(1 1 0) tetragonal Ni8Sb surface (space group I4/mmm), 10.6 Å film by r2SCAN (remark: doubtful: it includes the strain energy of another functional's geometry) => E_surf 2.63 J m⁻²
M-yttrium tantalate, tellurium-for-tantalum substitution, 1 in 4 by HISS => theoretical electronic gap between occupied and empty levels 1.848 eV, net spin magnetic moment per cell 1 μ_B, max. atomic spin moment m_s 0.202 μ_B